Calculated properties

harmonic transition-state theory on r2SCAN+rVV10//rev-vdW-DF2 predicts that surface Cl-transfer reaction between Al(CH₃CH(CH₂)CH₃)2* and CuCl* yielding Al(CH₃CH(CH₂)CH₃)2Cl* and Cu* on Al/Cu-terminated η2-CuAl(001) (b < c < a) (remark: the same calculation in rev-vdW-DF2 missed its lab check on barriers) has a log10 of the site-normalized forward rate constant in s⁻¹ at unit coverages, 200 °C of 9.3, a log10 of the site-normalized forward rate constant in s⁻¹ at unit coverages, 300 °C of 9.9, a log10 of the site-normalized forward rate constant in s⁻¹ at unit coverages, 400 °C of 10.4 and a log₁₀(k_−1/s⁻¹), reverse step, per site with θ = 1 for each reacting adsorbate, T = 300 °C of 11.5. r2SCAN+rVV10 predicts that a free-standing (001) film of 6 cation layers cut from monoclinic (P21/c) HfO2 (2×1 cell, bare, doped with 1 Ce for Hf per 53 Å² cell, dopants in the middle layers) (remark: not checked against measurements) has a mean doping-induced bond-vector change in cation layer 1 from the surface, averaged over both faces of 0.03 angstrom, a mean doping-induced bond-vector change in cation layer 2 from the surface, averaged over both faces of 0.05 angstrom and a mean doping-induced bond-vector change in cation layer 3 from the surface, averaged over both faces of 0.08 angstrom. r²SCAN gives CdTe (F-43m) (sheared along [110] on (001), cell otherwise free to relax) a Cd-Te bond length (most elongated bond of this type) under a shear strain of 17.5% of 2.907 angstrom, a Cd-Te bond length (most elongated bond of this type) under a shear strain of 21% of 2.930 angstrom, a Cd-Te bond length (most elongated bond of this type) under a shear strain of 24.5% of 2.958 angstrom, a Cd-Te bond length (most elongated bond of this type) under a shear strain of 28% of 2.993 angstrom, a Cd-Te bond length (most elongated bond of this type) under a shear strain of 31.5% of 3.041 angstrom and a Cd-Te bond length (most elongated bond of this type) under a shear strain of 33.7% of 3.089 angstrom. r2SCAN with half a core hole predicts that an O atom (neighbours Ga at 1.90 Å (which has 4 O), Zn at 2.10 Å (4 O), In at 2.22 Å (5 O), In at 2.26 Å (6 O); 2.76 Å from the defect) at an O vacancy (charge +2; the missing O was bonded to 2 In, 1 Ga and 1 Zn; nearest metals Zn at 2.2 Å, In at 2.3 Å, In at 2.3 Å, Ga at 2.9 Å and Ga at 3.2 Å) in amorphous indium gallium zinc oxide with an atomic ratio of In:Ga:Zn = 1:3:2 (remark: such values missed their lab check; a learned potential made the glass) has an O K-edge absorption onset shift relative to the same atom without the defect of -0.86 eV and an E_centroid(with defect) − E_centroid(without defect) for the same atom's O K-edge absorption of -0.23 eV. PBEsol predicts that the N-terminated rock-salt TaN(111) / hcp Ru(0001) junction (lower crystal first, 3:4 ratio of surface cells, max. strain 0.2%, 30° between close-packed directions of adjacent crystals) (remark: the same calculation in r2SCAN missed its lab check; an idealized interface; a layer is distorted or partly rebuilt; counted to the lower form of the bare face) has a work of adhesion (WoA) at the bottom TaN/top Ru interface of 2.26 J m⁻². r²SCAN predicts that BP (F-43m) with Sn on 1.56% of the B sites (6.7×10²⁰ cm⁻³) (periodic array of neutral dopants, at the undoped r2SCAN lattice) (remark: not checked against measurements) has a mean Δa/a0 (free cell) of 0.487 %, a linear lattice strain per unit dopant concentration of 7.27 Å3 and a calculated lattice-strain component of ΔEg upon doping of 0.020 eV. r2SCAN+rVV10 predicts that a surface Al atom (bonded to 9 Al, and to O and N of the adsorbate; 0.2 Å above the adsorbate-free surface's top heavy atom) beside intact adsorbed NO on bare Al(111) slab (0.91 nm⁻² coverage) (remark: at best metastable, as a reacted form is lower) has a lower end of the Al–Al bond-length range of 2.79 angstrom, a longest Al–Al bond length of 3.00 angstrom, a length of the Al-O bond to the adsorbed species of 1.77 angstrom and a length of the Al-N bond to the adsorbed species of 2.07 angstrom. LAK gives Lu₂Au₂In (P4/mbm) (remark: not checked against measurements; the lattice has imaginary phonons at 295 K in one or more functionals) a total Fermi surface area, summed over both spins of 18.8 Å⁻², a Fermi velocity averaged over the Fermi surface of 6.44 ×10⁵ m/s and a Fermi-level DOS per atom of 0.471 states/(eV atom). RPBE on r2SCAN geometries predicts that a struck O lattice atom in HfO₂ (baddeleyite-type monoclinic phase with a < b < c and β = 99°, 192-atom cell, T = 0 K, one run, primary knock-on atom bonded to 3 Hf, launched with 27.1 eV at ~3° off [100] and 34° from head-on with a bonded neighbour, aimed to miss the O atom 2.8 Å ahead by 1.1 Å) (remark: not checked against measurements) has a max. PE over trajectory frames (perfect lattice taken as zero) of 18.70 eV. rev-vdW-DF2//r2SCAN+rVV10 gives the etch reaction CaF2(s) + C2H6(g) → CaF(C2H5)(g) + HF(g) of CaF₂ (bulk) (Fm-3m) (remark: only r2SCAN+rVV10 has a lab check's verdict) an overall reaction energy, normalized per atom removed of 7.00 eV. HSE06 predicts that V_O defect in amorphous In-Sc oxide, In/Sc = 5/1 (averaged across sites, EF at the CBM, relative to half the O₂ energy) (remark: a learned potential made the glass; not checked against measurements; at some sites another trap is over 1 eV lower) has a defect formation energy E^f[X^q] for q = 0 of 3.59 eV. LAK ΔSCF on r2SCAN geometries gives an O atom (of a hydroxyl; neighbours Ga at 1.93 Å (which has 3 O), In at 2.27 Å (6 O), Zn at 2.28 Å (5 O); H at 1.004 Å; 1.0 Å from the defect) at interstitial H (charge -1; as a hydroxyl; nearest metals Zn at 2.5 Å, In at 2.6 Å, In at 2.6 Å, Ga at 2.6 Å and In at 2.9 Å) in amorphous In-Ga-Zn oxide (In:Ga:Zn = 3:1:1) (remark: a learned potential made the glass; metals trap two of the electrons, and in HSE06 such forms are almost never as stable as charge +1; includes a lasting rearrangement of the glass; without the cell's charged background, about 0.2 eV higher per unit of positive charge) a ΔBE(O 1s) relative to the O mean in the defect-free film of 0.91 eV. dielectric-dependent r2SCAN hybrid on r2SCAN geometries predicts that Cd_Si at the 60° perfect dislocation in Si (Fd-3m) (Burgers vector 1/2⟨110⟩, line along ⟨110⟩, glide plane (111), core structure: glide set, with a 5/7 ring and its core atoms paired along the line, one defect per 15.4 Å of line) (remark: the same calculation in r2SCAN missed its lab check) has a binding energy to the dislocation in charge state -1 (positive = attractive) of 1.53 eV. r2SCAN+rVV10 gives zinc blende AlN with Sr on 4.17% of the cation sites and Hf on 4.17% of the cation sites (stress-free, one quasi-random Al44Sr2Hf2N48 cell) a V per cation of 21.81 Å3. r2SCAN+rVV10 predicts that the reaction Al-O + HCl → Al-Cl + H-O of one molecule with one Al-O bond in amorphous Al2SiO5 (at one 1.75 Å bond picked as typical, with the attacked Al bonded to 4 O, and the leaving O to 1 Si and 2 Al at angles of 116° and 150° to the bond, at the transition state) (remark: a learned potential made the glass; the attacked bond doesn't fully break; a higher saddle may lie on the way) has an imaginary frequency ωi of the unstable mode in an otherwise rigid glass of 321 1/cm, an Al–O distance for the scissile bond (attacked to departing atom) of 1.92 angstrom, an Al···Cl separation of the attacked centre and the guest molecule's Cl of 2.25 angstrom, an interatomic distance between the reacting molecule's Cl and the migrating H of 1.38 angstrom and a distance between the leaving O and the transferred H of 1.31 angstrom. DD-PBE0 on HSE06 geometries gives a complex of beryllium incorporated on the silicon sublattice and titanium incorporated on the silicon sublattice in 4H-SiC (4H polytype, charge -1, spin 1/2, on the hexagonal site of Si and the quasi-cubic site of Si, about C1 symmetry, nucleus: C with 4 Si at 1.89 to 1.90 Å, 2.96 Å from the atom with the most spin) an isotropic HFCC for ¹³C of 10.1 MHz, a ¹³C anisotropic hyperfine parameter b (A∥ = a + 2b) of 6.61 MHz and a net unpaired spin inside the atomic Voronoi polyhedron of 0.058 electrons. LDA predicts that a bilayer of SnSSe (S-Sn-Se from the bottom) sliding from AbC AcB to AbC BaC stacking (site order: bottom to top, uppercase = anion) (remark: not checked against measurements) has a peak interlayer shear stress (AbC BaC start) of 663 MPa. transition-state theory on PBEsol with r2SCAN+rVV10's prefactor predicts that a single Ni adatom at a square-microfacet (A-type) step on the Au(111) surface (remark: the same calculation in r2SCAN+rVV10 missed its lab check on barriers) has a hopping rate per path for step descent at 25 °C of 110 s⁻¹, a hopping rate per path for step descent at 100 °C of 14000 s⁻¹, a hopping rate per path for step descent at 250 °C of 3.6e+06 s⁻¹ and a hopping rate per path for step descent at 400 °C of 7.6e+07 s⁻¹. HSE06 gives Cl on O's site in amorphous InGaZnO4 (at an O site originally bonded to Ga at 1.93 Å, Zn at 1.95 Å, Ga at 1.97 Å) (remark: a learned potential made the glass; not checked against measurements; one site in one model) a Fermi level, counted upwards from the conduction band minimum, at which the ion takes two electrons and parts into a neutral O vacancy and a distant ion (charge +1) of 0.75 eV. PBEsol ΔSCF on r2SCAN+rVV10 geometries gives a C atom (bonded to H and 2 C, and to Cu of the surface; one of 5 alike) of intact adsorbed aniline on bare Cu(100) (coverage 0.99 per nm²) (remark: its lab check passed, but had no case like this) a C 1s core-level binding energy relative to EF (calibrated against one experimental peak) of 284.78 eV. harmonic transition-state theory on RPBE//rev-vdW-DF2 gives the reaction Mo(CH2CHCH2)Cp(CO)2* → Mo(CH2CHCH2)(CO)2* + (Cp)* on Mo(321) precovered with 10.8 O per nm² (in-plane cell area 1.67 nm²) (remark: an adsorbed state may be short-lived; it may split as it lands; the barrier may be far too high, as the path may not begin at the reactant's lowest pose; the layer rearranges into a higher form than its reference, and a lower one may exist; the path may rise further; only an estimate, as no saddle converged; may be too fast, as any rise to the separated fragments isn't counted; the reactant is unbound in this method, so this means little) a log10(kf/s⁻¹) at 200 °C of -23.7, a log10(kf/s⁻¹) at 300 °C of -18.0 and a log10(kf/s⁻¹) at 400 °C of -14.0. PBEsol on HSE06 geometries predicts that platinum incorporated on the titanium sublattice in rutile TiO₂ (charge +1, spin 1/2, about C1 symmetry, nucleus: Pt with 6 O at 1.90 to 1.99 Å, part of the defect, 1.9 Å from the atom with the most spin) (remark: transition-metal guests' couplings missed their lab check; the orbital term is left out, and may be large) has a b(¹⁹⁵Pt) (A∥ = a_iso + 2b) of -143 MHz. BEEF-vdW on rev-vdW-DF2 geometries gives an ordered monolayer of the carboxylic acid C9H18O2 (R-COOH → RCOO* + H*, R = octyl, H* on a surface anion) on clean wz-ZnO(10-10) surface (remark: this kind of calculation missed its lab check) a grafting density σ with minimum energy per molecule (σ = 2.98, 3.98 or 4.47) of 2.98 molecules/nm². r2SCAN on HSE06 geometries gives osmium incorporated on the gallium sublattice in zinc-blende GaAs (charge 0, spin 1/2, about C3v symmetry, nucleus: As with 4 Ga at 2.45 Å, 6.12 Å from the atom with the most spin, mean of 3 alike) (remark: sensitive to the k-mesh) a net unpaired spin inside the atomic Voronoi polyhedron of 0.009 electrons. r²SCAN gives an extra Y atom in amorphous Ni55W45 (relaxed from the largest voids, mean over sites) (remark: not checked against measurements; a learned potential made the glass; other atoms move most in some hops) a saddle-point energy of the lowest-barrier hop relative to bulk Y of 3.11 eV. DD-r2SCAN predicts that a vacancy of O in ZrSiO4 (I41/amd) (net spin 1 μB at charge +1 and 0 μB at charge 0) (remark: one charge is never the lowest (negative U)) has a (+/0) charge transition level above the VBM of 3.84 eV and a (+/0) charge transition level below the CBM of 3.84 eV. rev-vdW-DF2 predicts that CH₃ adsorbed on Al-terminated Al₃Ti(110) precovered with 12.1 C per nm² (in-plane cell area 1.4 nm²) (remark: this method missed its lab check on clean surfaces; the surface itself rearranges; the layer rearranges into a lower form than its reference; the search may have missed a lower arrangement of the layer; may include a further rebuilding of the surface) has an E_ads (negative if bound) of -2.50 eV and a ΔΔE_ads vs. clean surface (positive = weaker binding) of -0.57 eV. r2SCAN+rVV10 gives the ligand transfer F* + Si(CH3)3(NMe2) → NMe2* + SiF(CH3)3, which hands NMe2 to a top Al atom (originally bonded to 2 O and 2 F) on amorphous Al₂O₃ with 7.2×10¹⁴ F atoms/cm² (surface area of 1.11 nm² per cell) (remark: this method missed its lab check on barriers; a higher saddle may lie on the way; one patch of a glass that a learned potential made; the surface is metastable, as it has a lower form) an activation energy Ea, referenced to the adsorbed state of 1.07 eV, a relative energy of the transition state, with the separated reactants as zero of -0.22 eV, a barrier for the reverse step, starting from the adsorbed products of 0.28 eV and an overall energy barrier, desorption included (largest energy rise from any state to any later state) of 1.18 eV. r2SCAN+rVV10 gives a self-standing CeO₂(111) film of 5 cationic layers derived from the bulk Fm-3m fluorite structure (HF coverage of 3 per 51 Å² on each side) (remark: not checked against measurements) a mean bond length of surface oxygen with 4 cation neighbours of 2.36 angstrom, an average Bader charge on surface O atoms bonded to 4 cations of -1.19 e, an average bond length d_avg between surface OH and its 3 coordinating cations of 2.45 angstrom, an average Bader charge on surface OH groups coordinated to 3 metal atoms of -0.62 e, a mean cation–H₂O bond distance for 1-fold coordinated H₂O at the surface of 2.54 angstrom and an average Bader charge on surface H₂O species coordinated to 1 metal atom of 0.05 e. PBE0-D3(BJ)//ωB97X-D3(BJ) gives the reactant complex of the gas-phase oxidative addition NbCp(CO)3 + H2O → NbHCp(OH)(CO)3 (calculated as a singlet) (remark: not checked against measurements) an enthalpy at 298 K with respect to the infinitely separated reactants of -76.9 kJ/mol. r²SCAN gives an O atom (bonded to 1 In and 2 Ga; 3.98 Å from the defect) at interstitial H (charge -1; as H on metal; nearest metals Ga at 1.6 Å, In at 2.1 Å, Ga at 3.0 Å, Ga at 3.1 Å and Ga at 3.4 Å) in a-InGaO (In:Ga = 2:1) (remark: such values missed their lab check; a learned potential made the glass; usually not the lowest form at this charge) an electric quadrupole coupling constant C_Q of the O-17 nucleus of 4.77 MHz and an EFG asymmetry parameter η of 0.80. RPBE on r2SCAN geometries predicts that Zr solute in MoP (P-6m2) (rich limits from the elemental reference phases or the onset of spontaneous vacancy formation, neglecting secondary compound phases) (remark: the same calculation in r2SCAN missed its lab check; this route is in doubt) has an equilibrium activation energy Q for diffusion via Mo vacancies in the Mo-rich limit, measured from its lowest-energy site of 5.88 eV and a P-rich equilibrium activation enthalpy of diffusion via V_Mo, with its most stable site as the zero of energy of 4.63 eV.